Calculated properties

Formula	Symmetry	System	Theory	Remark	Result
wolfram	Im$\bar{3}$m	free-standing (110) nanofilm (thickness 1.12 nm), thickness: 5 atomic layers, top-side adsorbate: ordered F at 7 atoms/nm², temperature: 300 K, transport direction: [1$\bar{1}$$\bar{1}$]	r²SCAN	not checked against measurements	width-normalised Sharvin conductance G$_{Sh}$/W 13.4 G₀/nm; Sharvin conductance per unit cross section G$_{Sh}$/A 0.925 ×10¹⁵ S/m²; ballistic conductance per unit area relative to bulk 1.11; CRTA conductivity divided by the bulk value at identical τ 0.799; fraction of the adsorbate-free film's ballistic conductance along the same lattice direction 0.816
TiAl	P4/mmm	free-standing 1.16 nm thick (111) film, indices of the four-atom cell, 5 atomic layers, 300 K, current along [1-10]	r²SCAN	not checked against measurements; magnetic here, unlike the bulk, perhaps spuriously	ballistic conductance per unit width for a Fermi level shift of -0.2 eV 7.85 G₀/nm; ballistic conductance per unit width for a Fermi level shift of -0.1 eV 7.40 G₀/nm; ballistic conductance per unit width for a Fermi level shift of +0.1 eV 6.07 G₀/nm; ballistic conductance per unit width for a Fermi level shift of +0.2 eV 6.36 G₀/nm
MoP	P-6m2	free-standing 3.02 nm thick (0001) film, 19 atomic layers, both faces Mo-terminated, with 5.5 F atoms/nm² adsorbed in an ordered layer on the top face, 300 K, current along [1-100]	PBEsol on rescaled r²SCAN geometries	not checked against measurements	ballistic conductance per unit width for a Fermi level shift of -0.2 eV 23.5 G₀/nm; ballistic conductance per unit width for a Fermi level shift of -0.1 eV 23.3 G₀/nm; ballistic conductance per unit width for a Fermi level shift of +0.1 eV 22.0 G₀/nm; ballistic conductance per unit width for a Fermi level shift of +0.2 eV 21.1 G₀/nm
niobium monoarsenide	I4$_1$md	free-standing (112) nanofilm (thickness 1.13 nm), 10 atomic layers thick, different top and bottom surfaces, ordered adsorption of Cl (3.2 atoms/nm²) on the Nb-terminated top only, conduction along [1$\bar{1}$0] at 300 K	RPBE on rescaled r²SCAN geometries	not checked against measurements; functionals differ widely on its moments; another spin state competes	ballistic conductance per unit width for a Fermi level shift of -0.2 eV 1.82 G₀/nm; ballistic conductance per unit width for a Fermi level shift of -0.1 eV 1.98 G₀/nm; ballistic conductance per unit width for a Fermi level shift of +0.1 eV 2.53 G₀/nm; ballistic conductance per unit width for a Fermi level shift of +0.2 eV 2.90 G₀/nm